First-principles data

Y3Al4Ge2 [P31m], As substituting for Ge, 1 in 6; r2SCAN+SOC (remark: doubtful: it includes the strain energy of another functional's geometry); substitution energy: -0.46 eV
Ca2MoN3 [P-1], O substitutional on N (O_N) (site 2 of 3), 1 in 18; r2SCAN+rVV10 (remark: doubtful: it includes the strain energy of another functional's geometry); substitution energy: -1.39 eV
chalcopyrite-type GeP2Zn, Ag substitutional on Zn (Ag_Zn), 1 in 10; GGA-PBEsol; substitution energy: 1.42 eV
Cu2GeMgTe4 [I-42m], Ag substitutional on Cu (Ag_Cu), 1 in 10; r2SCAN+SOC (remark: doubtful: it includes the strain energy of another functional's geometry); substitution energy: 0.08 eV